First-principles data

Within rev-vdW-DF2, an ordered monolayer of the phosphonic acid C4H11O3P (R-PO(OH)2 → RPO3H* + ½ H2, R = butyl) on bare W(110) (4.04 molecules per nm², 2 per cell) (remark: this kind of calculation missed its lab check; such tilts were far too large) is found to have an average angle between the molecular tails and the surface normal of 47.5 °.